Simulation summary

crystal  symmetry  case  method  remark  result
step MoF* + H* ⟶ HF* + Mo* on the Mo(110) slab  -  -  r2SCAN+rVV10//rev-vdW-DF2  this method puts whole depositions too far uphill  reaction energy (each species adsorbed separately) 2.00 eV
zinc-blende gallium(III) antimonide  -  Ge dopant on a Sb site (Ge_{Sb}), charge -1, no free-carrier scattering, 1e20 defects/cm³, 300 K, relaxation-time approximation  r2SCAN + T-matrix and Boltzmann transport  this method missed its lab check on dopants that give free carriers; the defect's scattering is probably a little low  phonon frequency (below which 50% of the heat is carried) 1.1 THz; phonon mean free path (below which 50% of the heat is carried) 590 nm
dissociative electron attachment to gas-phase Fe(C2H4)(CO)4 producing Fe(C2H4)(CO)3⁻ and CO  -  -  ωB97M-V//ωB97X-D3(BJ)  not checked against measurements; the double hybrid and the other functionals disagree  thermochemical threshold energy at 0 K -0.51 eV
β-Ga2O3  C2/m  N on O's site, charge +2, spin 1/2, on the O site with 3 Ga at a mean 1.91 Å, about C1 symmetry, nucleus: Ga with 5 O at 1.92 to 2.09 Å and 1 N at 2.10 Å, 2.1 Å from the atom with the most spin  DD-PBE0 on HSE06 geometries  the isotropic part lacks core polarization  isotropic ⁶⁹Ga hyperfine coupling a -55.1 MHz; axial ⁶⁹Ga hyperfine coupling b (A∥ = a + 2b) 1.89 MHz